Simulation summary

formula  system  method  remark  quadrupole coupling C_Q of ⁶⁷Zn [MHz]
non-crystalline In-Zn oxide of metal composition In:Zn = 1:2  Zn atom (bonded to 4 O and 1 H; to 4 O without the defect; 1.93 Å from the defect) at interstitial H (charge -1; as H on metal; nearest metals Zn at 1.9 Å, In at 1.9 Å, Zn at 1.9 Å, Zn at 3.2 Å and Zn at 3.2 Å)  HSE06 on r2SCAN geometries  such values missed their lab check; a learned potential made the glass; usually not the lowest form at this charge; includes a lasting rearrangement of the glass; the sign means little, as η is near 1  31.1